Calculated properties

Formula & Symmetry & Method & Permittivity at 633 nm (ε1) & Permittivity at 633 nm (ε2) \\
\hline
Ca$_2$Au$_3$Ga$_4$Sn & P$\bar{4}$m2 & r2SCAN & -3.0 & 20 \\
Y$_3$Mg$_2$Ir$_3$Zn & Amm2 & r2SCAN & -2.8 & 24 \\
Ti2Pd9Sn & P4/mmm & r2SCAN & -1.6 & 43 \\
MnFe$_2$Ru & F$\bar{4}$3m & r2SCAN & -2.4 & 35 \\